Simulation summary

[r²SCAN] La2MnO2Se2 [P-4m2]: electron mass m* in the basal (ab) plane = 0.72 mₑ, conduction-band effective mass along c = 3.1 mₑ